DFT results

Within r2SCAN, a C_O-Ta_Hf pair in m-HfO2 is found to have an E_rel (lowest found at r = 4.6 Å, q = -1, zero at the nearest pair) of 0.91 eV and an E_rel (lowest found at r = 4.92 Å, q = -1, zero at the nearest pair) of 0.98 eV.
C on O's site next to La on Zr's site in monoclinic ZrO2 (space group P21/c) was studied in r2SCAN, where its E_rel (lowest found at r = 3.88 Å, q = -3, zero at the nearest pair) equals -0.59 eV, its E_rel (lowest found at r = 4.05 Å, q = -3, zero at the nearest pair) equals -0.45 eV, its E_rel (lowest found at r = 4.27 Å, q = -3, zero at the nearest pair) equals -0.42 eV, its E_rel (lowest found at r = 4.4 Å, q = -3, zero at the nearest pair) equals -0.46 eV, its E_rel (lowest found at r = 4.47 Å, q = -3, zero at the nearest pair) equals -0.39 eV and its E_rel (lowest found at r = 4.52 Å, q = -3, zero at the nearest pair) equals -0.25 eV.